DFT results

formula; symmetry; case; method; remark; result
MgGa2SeS2Te; #1; -; DFT-PBEsol; -; enthalpy of formation -0.75 eV atom⁻¹
Ca2MgSnN; #123; -; TM; -; enthalpy of formation -0.77 eV atom⁻¹
Li2MnSnSe4; #82; +3% biaxial (001) strain at constant perpendicular cell length; PBEsol+DMFT; -; "highest long-lived on-site d-electron moment in the paramagnetic (PM) phase 4.822 μB; largest unscreened (instantaneous) d-shell local moment 4.840 μB"
MnRu; #51; -; LDA (VWN); -; N(E) within ~0.4 eV of EF 1.088 states/eV per atom
Ba2GeO4; #70; -; SCAN+rVV10; -; volume 18.2 Å^3/atom
NaGaPH; #156; -; DFT-PBEsol; -; theoretical bandgap energy 1.76 eV
TiSnO; #156; -; r2SCAN+rVV10; -; frequency of the lowest Γ-point optical mode (negative values denote imaginary frequencies) 76.47 cm^-1
YLuPdZnO6; #146; -; B3PW91; -; volume 11.9 Å^3/atom
ordered InP0.125As0.625Sb0.25; #160; -; DFT-PBEsol; -; "VRH shear modulus G 23.85 GPa; E_Hill 62.12 GPa; elastic modulus C11 87.99 GPa; elastic modulus C12 37.48 GPa; elastic modulus C13 30.87 GPa; elastic modulus C33 97.10 GPa"
CaZn3Te4; #115; -; DFT (r2SCAN); -; "ρ 4.849 g/cm3; mean NN distance 2.711 Å; unit cell dimension a 4.421 Å; c 13.09 Å; avg. NN distance at the Ca site (4 neighbors) 3.025 Å"
Ta2ZnAl; I4/mmm; on the lattice of Ta2AuAl; SOGGA; -; "N(E) within ~0.2 eV of EF 0.465 states/eV per atom; orientationally averaged unscreened plasma frequency 5.672 eV; in-plane Drude plasma frequency 6.254 eV; product of resistivity and electron mean free path, averaged over directions 10.71 10⁻¹⁶ Ω m²; resistivity–mean free path product in the basal plane 9.256 10⁻¹⁶ Ω m²"
ordered Cs0.5Rb0.5TlHgS2; #3; -; r2SCAN+rVV10; doubtful: it relaxed to a cell whose proportions differ from the given one's by over 8%; theoretical bandgap energy 1.65 eV
MgMn3Se3Te; #156; -; MACE-MPA-0 (machine-learned potential); not the ground state; "VRH shear modulus G 14.00 GPa; E_Hill 37.86 GPa; elastic modulus C11 63.99 GPa; elastic modulus C12 35.37 GPa; elastic modulus C13 30.51 GPa; elastic modulus C33 62.76 GPa"
MgS2; #205; -; DFT (r2SCAN); -; static k value 8.6
In2PdNi; #123; [001]–[100] shear strain: +2.25%; DFT (r2SCAN); without LO-TO splitting; highest optical phonon frequency at Γ 193 cm^-1
HfAgGa; P-6m2; -; DFT (LDA); -; volume 16.9 Å^3/atom
SnSi2CGe2; #44; -; PET-MAD-S 1.6 (machine-learned potential); without LO-TO splitting; highest optical phonon frequency at Γ 574 cm^-1
ordered Mg0.25Zn0.75Se0.75Te0.25; #25; with the lattice vectors of CdZn3Se3Te; PET-OMAD-S (machine-learned potential); -; frequency of the lowest Γ-point optical mode (negative values denote imaginary frequencies) 46.16 cm^-1
Cs3KAuI2Cl; Pm; -; DFT-PBEsol; doubtful; mh* (harmonic average over directions) 1.216 m_e
ZnBi2ZrO6; #146; -; DFT (r2SCAN); -; "ρ 8.062 g/cm3; mean NN distance 2.076 Å; unit cell dimension a 5.761 Å; avg. NN distance at the Zr site (6 neighbors) 2.115 Å"
BeAg2TiS4; #121; -; hybrid DFT (HSE06); -; "unit cell dimension a 5.259 Å; c 11.75 Å; ρ 4.095 g/cm3; mean NN distance 2.260 Å; min. Ti–1NN distance 2.281 Å; longest Ti–neighbour distance in the first coordination sphere 2.281 Å"
LaBi2O4Br; #123; -1.6% uniaxial strain parallel to [100]; vdW-DF3-opt1; -; volume 18.2 Å^3/atom
ordered InAs0.75P0.25; #8; -; GFN1-xTB (tight binding); -; volume 27.6 Å^3/atom
MgLu2O4; #227; -; DFT-PBEsol; -; "mh* (harmonic average over directions) 1.094 m_e; VRH shear modulus G 69.14 GPa; E_Hill 176.8 GPa; elastic modulus C11 210.5 GPa; elastic modulus C12 94.53 GPa"